compound; space group; case; theory; remark; result
4-layer stack of InSe in AbbA BccB CbbC AccA stacking; -; bottom-up stacking notation, uppercase anions; rev-vdW-DF2 with spin-orbit coupling; not checked against measurements; "valence-band maximum (VBM) energy referenced to the upper vacuum level, at a fraction 0.15 of the path from Γ to K -5.614 eV; proportion of the valence-band-edge state localised in layer 1 from the bottom 16 %; proportion of the valence-band-edge state localised in layer 2 from the bottom 34 %; proportion of the valence-band-edge state localised in layer 3 from the bottom 34 %; proportion of the valence-band-edge state localised in layer 4 from the bottom 16 %; vacuum-aligned CBM at the Gamma point (top-side vacuum reference) -5.024 eV"
hydroxylated monoclinic ZrO2(-111), with 4.5 bridging OH per nm²; -; "reaction [C4H8O]H* + HfCl4 → [C4H8O]HfCl3* + HCl at a full inhibitor layer of butanal (bound by butanal + H* → C4H9O*; 3.0 per nm²), less one molecule per cell,, 1.33 nm² cell"; r2SCAN+rVV10; an unconfirmed saddle; "d(H–Cl) of the reacting pair at the TS 1.29 Å; d(Hf–O) of the reacting pair at the TS 2.03 Å; d(O–H) of the reacting pair at the TS 2.12 Å; d(Hf–Cl) of the reacting pair at the TS 4.15 Å"
gaseous PtCl⁺; -; triplet, cation of: platinum monochloride; r2SCAN-D4//ωB97X-D3(BJ); the singlet is spin-contaminated, so the true gap is probably about twice this; singlet–triplet electronic energy gap (E_S − E_T) 0.10 eV
amorphous SiO2 of low density; -; one N2 molecule, at one cell's bottleneck, centred 2.66 Å from the nearest atom of the undisturbed glass, closest contact N to O 2.74 Å; transition-state theory on r2SCAN+rVV10; "not checked against measurements; the glass is a bond-switching model; what the saddle joins is unconfirmed; the barrier is only a lower bound for its path; one of the path's saddles is unconfirmed, so the barrier may be too low; uncertain by an order of magnitude or more; a real film may be far more permeable"; "common logarithm of that cell's permeation coefficient in mol/(m s Pa) for a dilute gas at 25 °C -13.4; common logarithm of that cell's permeation coefficient in mol/(m s Pa) for a dilute gas at 200 °C -13.6; common logarithm of that cell's permeation coefficient in mol/(m s Pa) for a dilute gas at 400 °C -13.6; common logarithm of that cell's permeation coefficient in mol/(m s Pa) for a dilute gas at 900 °C -13.5"
pair of neutral Sc and Rb atoms in vacuum; -; state: lowest found, energy reference: free atoms; scalar-relativistic MP2; not checked against measurements; "two-body interaction energy at 2.6 Å separation 1.226 eV; two-body interaction energy at 2.8 Å separation 0.946 eV; two-body interaction energy at 3 Å separation 0.790 eV"
formation of [Co(C2H3N3)2(H2O)4]²⁺ from [Co(C2H3N3)(H2O)5]²⁺ and C2H3N3 in aqueous solution with release of H2O; -; ligand, in any protonation state: 1,2,4-triazole; ωB97M-V/SMD//B3LYP-D4 with 12 explicit outer waters; "this method missed its lab check; the method's mean absolute error on like measurements is 1.8 log units"; "log10 of the complex formation constant at 25 °C 3.3; ΔG° of reaction at 25 °C -18.8 kJ/mol"
pair of neutral S and Ba atoms in vacuum; -; state: lowest found, energy reference: free atoms; scalar-relativistic Hartree-Fock; not checked against measurements; "two-body interaction energy at 1.2 Å separation 83.24 eV; two-body interaction energy at 1.3 Å separation 56.56 eV; two-body interaction energy at 1.4 Å separation 38.27 eV; two-body interaction energy at 1.5 Å separation 25.66 eV; two-body interaction energy at 1.6 Å separation 17.03 eV; two-body interaction energy at 1.8 Å separation 6.724 eV"
B6 K1; Pm-3m, #221; r2SCAN-optimized geometry; GGA-PBEsol; -; Fermi velocity averaged over the Fermi surface 6.86 ×10⁵ m/s
the gas-phase dissociative electron attachment e⁻ + n-C3F7I → CF3CF2CFI + F⁻; -; parent molecule: heptafluoro-1-iodopropane; B2GP-PLYP-D3(BJ)//ωB97X-D3(BJ); not checked against measurements; thermochemical reaction threshold ΔE(0 K) 1.35 eV
Ge(100)-(2×1) surface with every surface dimer terminated by one Cl per atom; -; etch step H(g) → H (on its neighbour Ge), with the surface's Ge-Ge parted (the first reaction of H• near the Ge-Ge back bond of (*Ge)2(*GeCl)GeCl), surface area of 1.28 nm² per cell; RPBE//r2SCAN+rVV10; "r2SCAN+rVV10 missed its lab check on barriers; a lower path may exist; another bond may react more easily; semilocal DFT tends to lower or remove radicals' barriers; the saddle may be that of another motion"; "intrinsic activation energy (relative to the adsorbed reactant) 0.06 eV; ΔE_TS (relative to the separated reactants) 0.14 eV; E_a,rev 1.06 eV; overall barrier (largest rise from any state to a later one) 0.14 eV"
the gas-phase dissociation AlH2(OiPr) → AlH2 + OiPr; -; -; CCSD(T)//ωB97X-D3(BJ); not checked against measurements; D_0 5.10 eV
Hf1 O4 Zr1; Pc, #7; complex formed by a vacancy on the Zr sublattice and a F dopant on an O site, ordered alloy, lowest-energy configuration for each charge state; r²SCAN; "its two charges lie on unlike sites or axes; not checked against measurements"; "(-/3-) defect level above the top of the valence band 0.84 eV; pressure coefficient of ε(-1/-3) − E_V 7 meV/GPa; rate of change with pressure of E_C − E_T for the (-1/-3) level 6 meV/GPa"
gaseous SbOF⁻; -; doublet, anion of: fluorooxoantimony; ωB97X-D3(BJ); -; "harmonic frequency 1 of 3 (lowest to highest) 219 1/cm; harmonic frequency 2 of 3 (lowest to highest) 482 1/cm; harmonic frequency 3 of 3 (lowest to highest) 816 1/cm"
an intermediate of the gas-phase ligand exchange Ir(EtCp)(chd) + AlH3 → IrH(chd) + AlH2(EtCp); -; "singlet, with both the old and the new bonds; chd: 1,3-cyclohexadiene"; ωB97X-D3(BJ); -; "entropy with respect to the infinitely separated reactants (298 K, 1 bar) -164.6 J/(mol K); iridium–aluminum interatomic distance for the additional bond joining the reactants 2.40 Å; Mayer bond index of the additional Ir–Al bond joining the two reactants 0.62; iridium–hydrogen interatomic distance for the additional bond joining the reactants 1.73 Å; Mayer bond index of the additional Ir–H bond joining the two reactants 0.50; Hirshfeld group charge Q of the atoms originating from the first reactant -0.11 e"
the gas-phase dissociative electron attachment e⁻ + Zr(NMe2)(OH) → Zr(NMe2) + OH⁻; -; -; ωB97M-V//ωB97X-D3(BJ); "not checked against measurements; a ground state's spin is unsure; spin-contaminated"; thermochemical reaction threshold ΔE(0 K) 3.73 eV
W; Im-3m, #229; H_i diffusion, tunneling neglected; r2SCAN + harmonic transition-state theory; this method missed its lab check on activation energies; "diffusion coefficient ratio D(²H)/D(¹H) at 100 °C 0.67; diffusion coefficient ratio D(²H)/D(¹H) at 400 °C 0.72; diffusion coefficient ratio D(²H)/D(¹H) at 800 °C 0.72"
gaseous GaCl2(PH3); -; name: dichloro(phosphine)gallium; ωB97M-V//ωB97X-D3(BJ); not checked against measurements; "vertical ionization potential 8.00 eV; adiabatic ionization potential 6.72 eV; vertical EA 1.68 eV; adiabatic electron affinity (AEA) with the anion as a loose complex of fragments 2.83 eV; VDE (fragmented anion, loosely held together) 3.68 eV"
AuBr + Br⁻ channel of DEA to gaseous AuBr2; -; -; B2GP-PLYP-D3(BJ)//ωB97X-D3(BJ); "not checked against measurements; includes a large, rough spin-orbit shift"; thermochemical reaction threshold ΔE(0 K) -1.04 eV
gaseous MoH(CO)2; -; name: dicarbonylhydridomolybdenum; binary-encounter-Bethe (BEB) theory on Hartree-Fock orbitals with an ωB97M-V threshold; "not checked against measurements; Hartree-Fock's electronic state may differ from DFT's"; "total ionisation cross section σ_ion for 8 eV electrons 0.0226 Å²; total ionisation cross section σ_ion for 10 eV electrons 0.452 Å²; total ionisation cross section σ_ion for 12 eV electrons 1.26 Å²; total ionisation cross section σ_ion for 15 eV electrons 2.54 Å²; total ionisation cross section σ_ion for 20 eV electrons 4.71 Å²; total ionisation cross section σ_ion for 30 eV electrons 8.09 Å²"
tetragonal P42/nmc HfO2 with Si substituting 6.25% of the cations; -; epitaxially strained to the (001) plane of the polar phase at -2% biaxial strain, in its own lowest-energy orientation, single Hf30Si2O64 SQS; HSE06 on r2SCAN+rVV10 geometries; "not checked against measurements; the tetragonal cell is distorted, and is tetragonal only on average"; "highest occupied level relative to that of the polar Pca2_1 film, aligned at the anions -0.14 eV; anion-aligned conduction band edge, with the polar Pca21 film's conduction band edge as zero 0.03 eV"
adsorbate-free Ru(0001); -; "C atom (in C3H9Si; bonded to 3 H and Si, and to Ru of the surface; one of 2 alike) of reacted SiHMe3 (split into C3H9Si (on Ru) and H (on Ru)), areal coverage of 0.99 per square nanometer"; RPBE ΔSCF on r2SCAN+rVV10 geometries; "its lab check passed, but had no case like this; other products may be lower"; C 1s binding energy (referenced to the Fermi level, calibrated to one measured line) 283.65 eV
gaseous As(OEt)⁺; -; doublet, cation of: ethoxoarsenic; ωB97X-D3(BJ); -; "Hirshfeld partial charge on arsenic 0.78 e; Hirshfeld group charge q(OEt) 0.22 e; Hirshfeld spin population on the As atom 0.88; Hirshfeld ρ_spin(OEt) 0.13"
conversion of Ta(NH)Br5* to Ta(HBr)NBr4* on N-terminated ε-TaN(10-11); -; -; optB88-vdW//rev-vdW-DF2; "the same calculation in rev-vdW-DF2 missed its lab check; only an estimate, as no saddle converged"; reaction barrier measured from the adsorbed reactant 1.17 eV
C1 N4 Si2; Aea2, #41; S dopant on a N site, site 8b, first coordination shell 1 × C, average site–C distance 1.21 Å; r2SCAN with HSE06 band edges; "the host's gap may be too narrow; this method missed its lab check"; "(+/0) defect level above the top of the valence band 2.63 eV; (+/0) defect level below the bottom of the conduction band 3.14 eV; (0/-) defect level above the top of the valence band 3.71 eV; (0/-) defect level below the bottom of the conduction band 2.06 eV"